DFT results

1. BiSc3Se2Te3S, two-dimensional crystal: DFT-PBE (remark: doubtful) E_vac − E_VBM 5.81 eV
2. zinc blende AlN (110), 6.2 Å thin film: DFT-r2SCAN E_vac − E_VBM 5.89 eV; vs measured: AlN (P63mc): ionisation energy 9.5 eV (air-exposed epitaxial film, unchanged after sputter and anneal, synchrotron ARUPS)
3. SnSSe (Cm), two-dimensional crystal, N = 2 layers: PBE+D3(BJ) (remark: doubtful) E_vac − E_VBM 6.11 eV
4. 2H-GaP (11-20), 7.8 Å thin film: DFT-PBE E_vac − E_VBM 5.55 eV; vs measured: GaP (F-43m): ionisation energy 5.86 eV
5. rock-salt MgS (Fm-3m), (001) surface, 15.5 Å film: HSE06@PBE E_vac − E_VBM 6.14 eV
6. SnZnSi2O6 (001) (C2/c), 10.2 Å thin film: DFT-r2SCAN E_vac − E_VBM 6.23 eV
7. CdZnSeTe (11-20) (R3m), 10.9 Å thin film: DFT-PBE E_vac − E_VBM 5.44 eV
8. zircon-type ZrSiO4 (110), 7.1 Å thin film: PBE0@PBE E_vac − E_VBM 9.44 eV
9. RbBr (Pm-3m), (110) surface, 22.4 Å film: DFT-r2SCAN E_vac − E_VBM 5.47 eV
10. 2H-WTe2 (P63/mmc), sheet, 1 layer: DFT-PBE E_vac − E_VBM 4.67 eV
11. Ga2AlP2As (11-20) (P3m1), 7.8 Å thin film: DFT-r2SCAN E_vac − E_VBM 5.63 eV
12. wurtzite MgO (P63mc), (11-20) surface, 16.5 Å film: DFT-HSE06 E_vac − E_VBM 6.74 eV; vs measured: MgO (Fm-3m): ionisation energy 6.7 eV (MIES)